Simulation summary

Compound  Space group  System  Theory  Remark  Result  lab value
β-Y2Si2O7  -  -  r²SCAN  -  incompressibility 149 GPa  Y2Si2O7 (γ, P21/c): bulk modulus = 112 GPa (ceramic)
Mo3NbTa2  P4/mmm, #123  -  HSE  doubtful: it includes the strain energy of another functional's geometry  formation energy from the elements -0.18 eV/atom  -
V5Si  Cmmm  at 4.5 GPa  PET-OMAD-S (machine-learned potential)  -  lowest zone-centre optic mode frequency (negative when imaginary) 165.3 1/cm  -
HP-SnPdLa  -  +3% uniaxial strain along [11-20]  WC  -  calculated energy band gap 0.00 eV  -
ZnNa2KH5  Immm, #71  -1% biaxial strain in the (001) plane  r²SCAN  -  d_max from K to its first coordination shell 2.861 Å; out-of-plane strain ε_⊥ for the (001) orientation 0.465 %  -
ScMg4Sr  F-43m, #216  +0.8% uniaxial strain along [110]  r²SCAN  -  near-Fermi-level density of states (DOS, window half-width ≈ 0.2 eV) 0.744 states/eV per atom; total energy per atom referenced to zero strain 0.352 meV atom⁻¹; axial stress under uniaxial loading (tensile positive) 0.474 GPa  -
Bi2SrO4  C2/m, #12  +1% uniaxial strain along [001]  HSE06+D3(BJ)  -  calculated min. direct gap 3.827 eV; total energy per atom referenced to zero strain 0.172 meV atom⁻¹; axial stress under uniaxial loading (tensile positive) 0.303 GPa  -
CuLuO2  P6_3/mmc, #194  -1.5% biaxial strain in the (10-10) plane  SevenNet-l3i5 (machine-learned potential)  -  total energy per atom referenced to zero strain 5.472 meV atom⁻¹; average in-plane stress (tensile positive) -4.098 GPa  -